Simulation summary

Q: What does DFT (r2SCAN) give for Ga3 Nb2 Pd3 (C222)?
A: The electronic DOS in a window of about ±0.4 eV centered on the Fermi energy is 0.711 states/eV per atom and the ω_max(Γ) of the simulation cell is 230.4 cm^-1.